DFT results

r²SCAN with HSE06 band edges predicts that interstitial H in Zn2GeSiN4 (I-4) (in the growth that favours it most) has a formation energy with Fermi level in mid gap of 1.52 eV.
r²SCAN+rVV10 predicts that a randomly substituted solid solution of Pb$_{0.257}$Ba$_{0.743}$Te (Fm-3m, #225) has a mixing energy of 24.1 meV/atom, an interaction parameter of 0.252 eV per shared site, a density of 5.75 g/cm³ and a volume above Vegard's law of 0.4 %.
HSE06 gives Na$_\text{i}$ in Na$_{14}$Mg$_2$Te$_9$ (P-3, #147) a transition level above valence band (+1/0) of 2.95 eV and a transition level below conduction band (+1/0) of 0.08 eV.
r2SCAN gives a (1 1 0)-oriented surface of NaCaIrH$_6$ (F-43m, #216) (terminated by 2 H, with NaCaIrH$_2$ beneath) a filled surface states above valence top of 0.52 eV and a tensile surface stress averaged over directions of 0.0 N/m.
r2SCAN gives a neutral Nb vacancy in C14 Laves phase NbFe2 (P63/mmc) (Nb-rich) a defect formation energy of 3.28 eV.
r²SCAN+U gives BaYMn2O5 (P4/nmm) an energy of formation of -2.84 eV/atom.
r2SCAN gives a (1 1 1)-oriented surface of CaAu$_5$ (F-43m, #216) (terminated by a half layer of Au, with 3 Au beneath) a work function of 4.86 eV.
r2SCAN predicts that a (0 1 1)-oriented surface of Ce$_3$B$_2$N$_4$ (Immm, #71) (terminated by a half layer of Ce, with N beneath) has a surface energy of 1.55 J/m2.
r²SCAN with HSE06 band edges gives Ba$_\text{i}$ in orthorhombic BaTiO$_3$ (remark: By its imaginary polar vibration the perfect crystal would distort at 0 K, and these numbers are for the undistorted form) a unpaired electrons (charge +2) of 0.00 and a unpaired electrons (charge +1) of 1.
DD-RSH-CAM gives Te vacancy in Zn4TeSe3 (R3m) a transition level above valence band (+2/0) of 0.32 eV, a transition level below conduction band (+2/0) of 1.68 eV, a transition level above valence band (0/-2) of 1.88 eV and a transition level below conduction band (0/-2) of 0.13 eV.
r²SCAN+U gives a (01-12)-oriented surface of NiGeO$_3$ (R-3, #148) (O-terminated, with O and NiGe beneath, from the bulk band edges) an electron affinity of 3.42 eV.
r²SCAN+rVV10 predicts that the (001) surface of příbramite (CuSbSe2) (Pnma) (ending in CuSe over Se) has an outer atoms move out from slab middle (Cu) of -0.93 Å and an outer atoms move out from slab middle (Se) of 0.07 Å.
r²SCAN with HSE06 band edges gives Vac$_\text{Ag}$ in ε-Ag$_2$V$_4$O$_{11}$ (C2/m, #12) (remark: further charges may be stable) a transition level above valence band (0/-1) of 0.54 eV and a transition level below conduction band (0/-1) of 1.35 eV.
r²SCAN+rVV10 with HSE06 band edges predicts that Sn$_\text{i}$ in orthorhombic SnSe (Pnma, #62) (at the chemical potential limit most favorable to the defect) (remark: further charges may be stable) has a formation energy with Fermi level in mid gap of 2.32 eV.
r²SCAN+rVV10 with HSE06 band edges gives N$_\text{S}$ in SrS$_3$ (Aea2, #41) (8b (0.14 0.17 0.64), allowed μ$_i$ giving the lowest defect E$_{form}$) (remark: further charges may be stable) a formation energy with Fermi level in mid gap of 2.69 eV.
DD-RSH-CAM predicts that Be on Y's site in cubic Y2O3 (Ia-3) (site 8a at 0 0 0) has a zero phonon line (electron capture at charge 0) of 4.49 eV, a relaxation energy (electron capture at charge 0) of 1.45 eV, a mean phonon energy (electron capture at charge 0) of 49 meV, a lower bound on the Huang Rhys factor (electron capture at charge 0) of 29.7, a classical barrier to nonradiative capture (electron capture at charge 0) of 1.60 eV and an emission peak if radiative (electron capture at charge 0) of 3.04 eV.